LDA run on Ca2In3Pt2Sn (Cm, No. 8) finished: N(E) within ~0.4 eV of E_F = 0.374 states/eV per atom
GGA-PBEsol run on Ir3Y5 (Cc, No. 9), lutetium replacing yttrium (LuY) (5-fold site), substitution level 1/20 finished: substitutional energy = -0.09 eV
PET-OMat-S (machine-learned potential) run on Al2Cu3InY3 (Amm2, No. 38) finished: volume per atom = 19.8 Å^3/atom
r²SCAN run on SnGe3O8 (P2/m), Ga substituting for Sn, 1 in 4 finished: calculated largest energy gap near the Fermi level = 2.299 eV, calculated E_gap (HOMO-LUMO) = 0.000 eV
HLE16 run on SnGe4SSe4 (R3m), (11-20) surface, 5.9 Å film finished: electron affinity = 4.88 eV
PET-OMAD-S (machine-learned potential) run on Pt8Ta (I4/mmm, No. 139) finished: bulk modulus B = 264 GPa
r²SCAN+SOC run on AuBiIn4Ni6 (P-6m2, No. 187) finished: N(E) within ~0.4 eV of E_F = 0.526 states/eV per atom
r²SCAN run on SrReF6 (Fm-3m), (110) surface, 9.2 Å film finished: maximum spin magnetic moment on a single atom = 1.746 Bohr magnetons